We ran vdW-DF-C09 on hexagonal HfVS$_4$ (No. 187) (non-spin-polarized) (remark: doubtful: it includes the strain energy of another functional's geometry) and found that its total energy referenced to the ferromagnetically initialised calculation is 32.50 meV per V atom.

We ran GGA-PBE on tetragonal Mg$_2$SmCr$_9$ (No. 127) and found that its volume is 15 Å³ per atom.